Simulation summary

We ran HSE06 ΔSCF on r²SCAN+rVV10 geometries on a C atom (bonded to O, and to O and Hf of the surface) of intact adsorbed CO on clean m-HfO2(001) (coverage 0.95 per nm²) (remark: not checked against measurements; the surface is metastable, as it has a lower form; a bond of the surface opens; less sure, as electrons probably drifted into a level that the hole pulls down) and found that its core-level C 1s binding-energy shift (relative to C bonded to O in gaseous CO) is -3.03 eV. When a C atom (bonded to O and S, and to Si and Ti of the surface) of intact adsorbed COS on TiSi2(001) (Strukturbericht C54, clean surface) (coverage 0.64 per nm²) is calculated with PBEsol ΔSCF on r²SCAN+rVV10 geometries (remark: not checked against measurements; the thin slab distorts; the surface is metastable, as it has a lower form; partly dissociated, with a bond stretched by over 18%), the core-level C 1s binding-energy shift (relative to C bonded to O and S in gaseous COS, after adding the adsorbate-free surface's work function) is -6.18 eV. We ran PBEsol ΔSCF on r²SCAN+rVV10 geometries on a C atom (bonded to H and 2 C; one of 3 alike) of intact adsorbed pyridine on clean (0001)-oriented α-Al2O3 surface (coverage 0.73 per nm²) (remark: not checked against measurements; less sure, as electrons probably drifted into a level that the hole pulls down) and found that its core-level C 1s binding-energy shift (relative to C bonded to H and 2 C in gaseous pyridine, a mean over 3 such atoms) is 0.46 eV. When a C atom (bonded to 3 C at 1.52 to 1.56 Å; 0.5 Å from the defect's centre; 5.7 Å into the 4H-SiC from the interface at the Si face (0001) of 4H-SiC) at a Si vacancy (charge +1; spin moment 1 μB; 5.8 Å into the 4H-SiC from the interface at the Si face (0001) of 4H-SiC) in a stack of SiO2 on the basal planes of 4H-SiC is calculated with r²SCAN ΔSCF on HSE06 geometries (remark: atoms' shifts narrowly missed their lab check; one small model of the interface; the mean of any spin-split line; atoms move off their sites), the core-level C 1s binding-energy shift (relative to the mean line inside the 4H-SiC without the defect) is 2.38 eV. When a C atom (bonded to 3 H and N; C-N 1.46 Å; one of 7 alike) of intact adsorbed Ti(NMe2)4 on clean m-ZrO2(-111) (coverage 0.75 per nm²) is calculated with PBEsol ΔSCF on r²SCAN+rVV10 geometries (remark: not checked against measurements), the core-level C 1s binding-energy shift (relative to C bonded to 3 H and N in gaseous Ti(NMe2)4, a mean over 8 such atoms) is -0.53 eV. When a C atom (in C8H20N2OTa; bonded to 3 H and C; C-C 1.53 Å; one of 4 alike) of the adsorbed product of the step O-Ta(NtBu)(NEt2)2* + H2O → O-Ta(NtBu)(NEt2)(OH)* + HNEt2 (earlier: Ta(NtBu)(NEt2)3 binds at O-H and loses NEt2 as HNEt2) on OH-terminated amorphous Ta2O5 (4.7 OH nm⁻²) (coverage 0.79 per nm²) is calculated with r²SCAN ΔSCF on r²SCAN+rVV10 geometries (remark: not checked against measurements; one small patch, and a learned potential made the glass; the surface is metastable, as it has a lower form; the product may have lower forms), the core-level C 1s binding-energy shift (relative to C bonded to 3 H and C in gaseous Ta(NtBu)(NEt2)3, C-C 1.53 Å) is -0.78 eV, the initial-state part of the C 1s shift (relative to C bonded to 3 H and C in gaseous Ta(NtBu)(NEt2)3, C-C 1.53 Å) is 0.21 eV and the final-state (screening) part of the C 1s shift (relative to C bonded to 3 H and C in gaseous Ta(NtBu)(NEt2)3, C-C 1.53 Å) is -0.99 eV. We ran r²SCAN ΔSCF on r²SCAN+rVV10 geometries on a C atom (bonded to 3 H and C; one of 8 alike) of intact adsorbed Hf(NEt2)4 on pristine ruthenium (0001) substrate (coverage 0.63 per nm²) (remark: not checked against measurements) and found that its core-level C 1s binding-energy shift (relative to C bonded to 3 H and C in gaseous Hf(NEt2)4, after adding the adsorbate-free surface's work function) is -0.23 eV, its initial-state part of the C 1s shift (relative to C bonded to 3 H and C in gaseous Hf(NEt2)4, after adding the adsorbate-free surface's work function) is 1.93 eV and its final-state (screening) part of the C 1s shift (relative to C bonded to 3 H and C in gaseous Hf(NEt2)4, after adding the adsorbate-free surface's work function) is -2.16 eV. We ran HSE06 ΔSCF on r²SCAN+rVV10 geometries on a C atom (in C2H6NSi; bonded to 3 H and N) of the adsorbed product of the step O-SiH(NMe2)2* → O-SiH(NMeCH2)* + HNMe2 (earlier: SiH(NMe2)3 binds at O-H and loses NMe2 as HNMe2) on OH-terminated amorphous SiO2 (4.1 OH nm⁻²) (coverage 0.69 per nm²) (remark: not checked against measurements; one small patch, and a learned potential made the glass; the surface is metastable, as it has a lower form; the product may have lower forms) and found that its core-level C 1s binding-energy shift (relative to C bonded to 3 H and N in gaseous SiH(NMe2)3) is 0.26 eV. When a C atom (in a molecule with no bond to the surface; bonded to 2 H and 2 C) of intact adsorbed (2,4-dimethylpentadienyl)(ethylcyclopentadienyl)ruthenium on NH2- and NH-covered beta-phase Si3N4(0001) (6.0 and 6.0 per nm², respectively) (coverage 0.67 per nm²) is calculated with HSE06 ΔSCF on r²SCAN+rVV10 geometries (remark: not checked against measurements), the core-level C 1s binding-energy shift (relative to C bonded to 2 H and 2 C in gaseous Ru(EtCp)(dmpd)) is -0.68 eV. When a C atom (bonded to H, 2 C and Mo, and to Mo of the surface; one of 2 alike) of intact adsorbed Mo(C6H6)2 on pristine molybdenum (110) substrate (coverage 0.89 per nm²) is calculated with PBEsol ΔSCF on r²SCAN+rVV10 geometries (remark: not checked against measurements; partly dissociated, with a bond stretched by over 18%), the core-level C 1s binding-energy shift (relative to C bonded to H, 2 C and Mo in gaseous Mo(C6H6)2, after adding the adsorbate-free surface's work function) is -0.86 eV. We ran HSE06 ΔSCF on r²SCAN+rVV10 geometries on a C atom (in C3H8AlO2; bonded to 3 H and C; one of 2 alike) of the adsorbed product of the step O-AlMe(OiPr)* + H2O → O-Al(OH)(OiPr)* + CH4 (earlier: AlMe2(OiPr) monomer binds at O-H and loses Me as CH4) on hexagonal La2O3(0001) hydroxylated to 10.0 OH groups/nm² (coverage 0.83 per nm²) (remark: not checked against measurements; one of several forms of this termination; the surface is metastable, as it has a lower form; the product may have lower forms; a little less sure, as it converged slowly) and found that its core-level C 1s binding-energy shift (relative to C bonded to 3 H and C in gaseous AlMe2(OiPr)) is -1.48 eV. When a C atom (in C4H10AlO; bonded to 3 H and C; one of 2 alike) of the adsorbed product of the step AlMe2(OiPr) → AlMe(OiPr)* + Me* on bare Ge(100), with buckled dimers (p(2×2)) (coverage 0.78 per nm²) is calculated with r²SCAN ΔSCF on r²SCAN+rVV10 geometries (remark: not checked against measurements; the product may have lower forms), the core-level C 1s binding-energy shift (relative to C bonded to 3 H and C in gaseous AlMe2(OiPr)) is -0.34 eV, the initial-state part of the C 1s shift (relative to C bonded to 3 H and C in gaseous AlMe2(OiPr)) is 1.23 eV and the final-state (screening) part of the C 1s shift (relative to C bonded to 3 H and C in gaseous AlMe2(OiPr)) is -1.57 eV. We ran r²SCAN ΔSCF on r²SCAN+rVV10 geometries on a C atom (in a molecule with no bond to the surface; bonded to 3 H and C) of intact adsorbed BuNH2 on OH/H-terminated Si(100)-(2×1) (one of each per dimer, all OH on the same side of the dimer row) (coverage 0.85 per nm²) (remark: not checked against measurements; the surface is metastable, as it has a lower form) and found that its core-level C 1s binding-energy shift (relative to C bonded to 3 H and C in gaseous BuNH2) is -1.08 eV, its initial-state part of the C 1s shift (relative to C bonded to 3 H and C in gaseous BuNH2) is 0.02 eV and its final-state (screening) part of the C 1s shift (relative to C bonded to 3 H and C in gaseous BuNH2) is -1.10 eV. We ran PBEsol ΔSCF on r²SCAN+rVV10 geometries on a C atom (in C4H10AlO; bonded to H, O and 2 C) of the adsorbed product of the step O-H* + AlMe2(OiPr) → O-AlMe(OiPr)* + CH4 on hydroxylated wurtzite ZnO(10-10) with 3.0 terminal OH, 3.0 bridging OH and 3.0 H2O per nm² (coverage 0.75 per nm²) (remark: not checked against measurements; the product may have lower forms) and found that its core-level C 1s binding-energy shift (relative to C bonded to H, O and 2 C in gaseous AlMe2(OiPr)) is -1.05 eV. When a C atom (in C8H21N2Si; bonded to 2 H, N and C; C-N 1.46 Å, C-C 1.52 Å; one of 2 alike) of reacted SiH2(NEt2)2 (split into C8H21N2Si (on W) and H (on W)) on pristine tungsten (110) substrate (coverage 0.67 per nm²) is calculated with RPBE ΔSCF on r²SCAN+rVV10 geometries (remark: not checked against measurements; other products may be lower; the hole is probably overscreened in this small cell; a charge-transfer final state, so the main line may lie higher), the core-level C 1s binding-energy shift (relative to C bonded to 2 H, N and C in gaseous SiH2(NEt2)2, after adding the adsorbate-free surface's work function) is -0.39 eV. We ran PBEsol ΔSCF on r²SCAN+rVV10 geometries on a C atom (bonded to H, 2 C and Hf; one of 5 alike) of intact adsorbed HfCp(NMe2)3 on In2O3(111) (bixbyite, clean surface) (coverage 0.56 per nm²) (remark: not checked against measurements; at best metastable, as a reacted form is lower) and found that its core-level C 1s binding-energy shift (relative to C bonded to H, 2 C and Hf in gaseous HfCp(NMe2)3) is 0.07 eV.